Computed values

TiN(001)/m-HfO<sub>2</sub>(010)/TiN(001) stack with 3.7 extra O atoms per nm², O atom (bonded to 4 Hf at 2.12 to 2.33 Å; 2.5 Å from the defect's centre; 4.3 Å into the monoclinic HfO2(010) from the electrode's outer plane) at an O vacancy (2.0 Å into the monoclinic HfO2(010) from the electrode's outer plane) in a stack
functional: PBEsol ΔSCF on r2SCAN geometries
remark: atoms' shifts narrowly missed their lab check; one small model of the interface; a lower structure may be missing; the oxide's binding energies are probably too high
core-level O 1s binding energy (from the Fermi level, calibrated to one measured line): 531.10 eV

reaction MoO(Cp)* → Mo(Cp)* + O* on Mo(110)
functional: rev-vdW-DF2
remark: this method puts whole depositions too far uphill
reaction energy (each species adsorbed separately): -0.11 eV

Si<sub>0.25</sub>Ge<sub>0.75</sub>(001)-(2×1):H, with the reaction site excluded from the H coverage, reaction SiHCl3(g) → SiHCl2* + Cl* (dissociative adsorption) at the two atoms of one dimer (bare Si and bare Si), 2.51 nm² supercell
functional: rev-vdW-DF2//r2SCAN+rVV10
remark: r2SCAN+rVV10 missed its lab check on barriers; one random arrangement of the alloy
activation barrier (from the adsorbed state): 0.24 eV
transition-state energy (relative to the separated reactants): -0.13 eV
reverse barrier: 2.03 eV
overall barrier (largest rise from any state to a later one): 0.24 eV

gaseous AlCl(NHtBu), name: (tert-butylamido)chloroaluminium
functional: PBE0-D3(BJ)//ωB97X-D3(BJ)
remark: not checked against measurements
vertical ionization energy: 7.98 eV
adiabatic ionization energy (the cation is rearranged): 6.59 eV
vertical electron affinity: 1.12 eV
adiabatic electron affinity: 1.60 eV
anion vertical detachment energy: 2.06 eV

dissociation of adsorbed Ir(CH<sub>2</sub>CHCH<sub>2</sub>)<sub>2</sub> into adsorbed Ir(CH<sub>2</sub>CHCH<sub>2</sub>)(CH<sub>2</sub>CHCH) and an adsorbed H atom on Si-terminated IrSi(011) (axes b < a < c)
functional: harmonic transition-state theory on rev-vdW-DF2
remark: this method missed its lab check on barriers
log10 of the forward rate constant in s⁻¹ (200 °C): 5.8
log10 of the forward rate constant in s⁻¹ (300 °C): 7.3
log10 of the forward rate constant in s⁻¹ (400 °C): 8.3
log10 of the backward rate constant in s⁻¹ (300 °C, per site at unit coverages): 5.7

an isolated pair of neutral Tc and Cd atoms, lowest electronic state found, relative to the separate atoms
functional: scalar-relativistic LDA
remark: not checked against measurements
interaction energy (1.4 Å apart): 39.85 eV
interaction energy (1.5 Å apart): 26.70 eV
interaction energy (1.6 Å apart): 17.63 eV
interaction energy (1.8 Å apart): 6.861 eV
interaction energy (2 Å apart): 2.138 eV
interaction energy (2.2 Å apart): 0.259 eV

Si (Fd-3m) with In on 3.12% of the Si sites (1.5×10²¹ cm⁻³), periodic array of neutral dopants, at the undoped r2SCAN lattice, no spin-orbit coupling
functional: r2SCAN
remark: not checked against measurements
dopant scattering potential for holes (rms matrix element times cell volume, between states 0.82 Å⁻¹ apart and 0.32 eV from the band edge): 150 eV Å³

gold in Fm-3m, self-supporting film (orientation (111), thickness 2.38 nm), thickness 10 ML, temperature 300 K, current direction [10-1]
functional: r2SCAN
remark: not checked against measurements
ballistic conductance per width (Fermi level shifted by -0.2 eV): 26.9 G₀/nm
ballistic conductance per width (Fermi level shifted by -0.1 eV): 27.3 G₀/nm
ballistic conductance per width (Fermi level shifted by +0.1 eV): 28.1 G₀/nm
ballistic conductance per width (Fermi level shifted by +0.2 eV): 28.4 G₀/nm

the reaction Ta(NH)Cl3* → TaCl3* + NH* on N-terminated ε-TaN(10-11)
functional: RPBE//rev-vdW-DF2
remark: this method puts whole depositions too far uphill
reaction energy (each species adsorbed separately): 0.13 eV

Rh<sub>2</sub>YB<sub>2</sub>C in I4/mmm, relaxed using the r2SCAN functional
functional: r2SCAN with spin–orbit coupling + Boltzmann transport with a constant relaxation time
remark: the same calculation in r2SCAN missed its lab check on Hall coefficients for a constant mean free path
ordinary weak-field Hall coefficient at 295 K (negative if electron-like) (field along a): 2.20 ×10⁻¹⁰ m³/C
ordinary weak-field Hall coefficient at 295 K (negative if electron-like) (field along c): 1.65 ×10⁻¹⁰ m³/C
ordinary weak-field Hall coefficient at 295 K (negative if electron-like) (averaged over directions): 2.02 ×10⁻¹⁰ m³/C

gas-phase reaction SnMe3(OEt) → SnMe2(OEt) + Me
functional: PBE0-D3(BJ)
bond dissociation enthalpy at 298 K: 278.1 kJ/mol
reaction entropy at 298 K and 1 bar: 157 J/(mol K)

NO adsorbed on Ni(111)
functional: RPBE//rev-vdW-DF2
remark: the same calculation in rev-vdW-DF2 missed its lab check on binding energies
harmonic free energy of adsorption at 10 Pa (200 °C): -0.72 eV
harmonic free energy of adsorption at 10 Pa (300 °C): -0.47 eV
harmonic free energy of adsorption at 10 Pa (400 °C): -0.22 eV